CaGeTe₂ (space group R-3m) / DFT-LDA / lowest optical phonon at the zone centre (negative if imaginary): 77.82 cm⁻¹
BaAlP₂O₈ (space group P-3m1) / DFT (PBEsol) / lowest optical phonon at the zone centre (negative if imaginary): 45.82 cm⁻¹
ZrRu₃C (space group Pm-3m) / HSE06 hybrid DFT / lowest optical phonon at the zone centre (negative if imaginary): 166.9 cm⁻¹
CdScAsSe (space group R3m) / PET-OMat-S (machine-learned potential) / lowest optical phonon at the zone centre (negative if imaginary): 32.99 cm⁻¹